Simulation summary

amorphous Ta2O5 bearing 4.7 OH groups per square nanometer, Si atom (in Cl3Si; bonded to 3 Cl, and to O of the surface) of reacted SiCl4 (split into Cl3Si (on O) and Cl (with no bond to the surface)), coverage = 0.79/nm2 by r²SCAN+rVV10 (remark: one small patch, and a learned potential made the glass; the surface is metastable, as it has a lower form; other products may be lower) => shortest bond length Si-Cl 2.02 Å, longest bond length Si-Cl 2.05 Å, bond length Si-O (to the surface) 1.60 Å, height above the adsorbate-free surface's top heavy atom 0.0 Å